Computed values

Ir2PtNi [P4/mmm] by RPA@r²SCAN → energy per atom referenced to the I-4m2 structure 89.02 meV/atom